Calculated properties

trigonal Ti2HfSiC4 in P3m1, no. 156, (11-20) slab, 6.7-Å-thick slab by HISS -> computed lowest direct bandgap 1.852 eV